crystal & symmetry & method & result \\
\hline
Al3 V2 & C2/m, #12 & DFT-r2SCAN & mass density 4.14 g cm⁻³; formation energy with respect to competing phases 33 meV/atom; density of states at the Fermi level 0.31 per eV per atom \\
Ir1 La4 Se3 & Cmmm, #65 & r²SCAN+rVV10 & width of the spectral range with hyperbolic behavior 0.00 eV; chroma C* 14; CIE L* 56; CIELAB a* 2; b* color value (+ yellow, − blue) -14; minimum plasma energy over polarizations 2.10 eV \\